Computed values

| Compound | Symmetry | Case | Theory | Remark | Result | observed |
|---|---|---|---|---|---|---|
| wadsleyite (magnesium orthosilicate) | Imma | - | PBEsol | - | heat of formation -2.86 eV atom⁻¹ | formation enthalpy = -3.1676 eV/atom (wadsleyite, 298 K) |
| K2MgZrSe3S | C2/m | C2/m order with 50% unlike pairs | M05 | - | calculated band-gap energy 2.70 eV | - |
| Ni₃Co₃IrMo | P4̄m2 | - | PBEsol | doubtful | highest spin magnetic moment among all atomic sites 0.855 μ_B | - |
| MoTa₅Si₈ | Amm2 | - | r²SCAN | - | volume 14.9 A^3/atom | - |
| B₄AlP₃As₂ | Imm2 | - | GFN1-xTB (tight binding) | - | volume 14.0 A^3/atom | - |
| La₅ZnS₈ | I4̄ | - | BLYP | doubtful: it includes the strain energy of another functional's geometry | heat of formation -1.96 eV atom⁻¹ | - |
| Cu₂PtTa | Pmmn | - | LDA | - | average DOS within approximately ±0.2 eV of the Fermi level 0.446 states/eV per atom | - |
| Al₃Ga₂NP₄ | R3m | - | HSE06 | - | heat of formation -0.58 eV atom⁻¹ | - |
| Cu₃MnTe₂Se₂ | Cmm2 | - | r²SCAN | - | compression modulus 23 GPa | - |
| In₂CuAuO₂Se₂ | P4̄m2 | - | r²SCAN | - | mass per unit volume 8.279 g/cm^3; average nearest-neighbor distance ⟨dNN⟩ 2.427 Å; lattice parameter along the a axis 3.840 Å; c lattice constant 9.252 Å; mean distance d_avg of the 4 nearest atoms from the In site 2.183 Å | - |
| Ca₃PClBr₂ | P4/mmm | - | SevenNet-0+D3(BJ) (machine-learned potential) | - | min. optical phonon freq. at Γ (imag. as negative) 37.96 1/cm | - |
| AlB₂N₃ | Cm | at 3 GPa | r²SCAN+rVV10 | - | lattice parameter along the a axis 12.53 Å; b lattice parameter 2.620 Å; c lattice constant 7.328 Å; mass per unit volume 2.848 g/cm^3; average nearest-neighbor distance ⟨dNN⟩ 1.501 Å; shortest bond length from Al to its first coordination sphere 1.753 Å | - |
| In3GaP4 | R-3m | at 6 GPa | r²SCAN | - | lattice parameter along the a axis 3.744 Å; c lattice constant 36.76 Å; mass per unit volume 6.008 g/cm^3; average nearest-neighbor distance ⟨dNN⟩ 2.629 Å | - |
| MnP-type nickel germanide | - | +3.6% shear strain between [100] and [001] | LDA | - | average DOS within approximately ±0.2 eV of the Fermi level 0.328 states/eV per atom | - |
| VNbO₅ | Cc | +3% uniaxial strain along [010], other dimensions held | PET-OMAD-S (machine-learned potential) | - | strain energy 5.487 meV atom⁻¹; uniaxial stress (tension positive) 5.107 GPa | - |
| MnLa₂ZnO₆ | R3̄ | - | HSE06 | - | calculated band-gap energy 3.38 eV | - |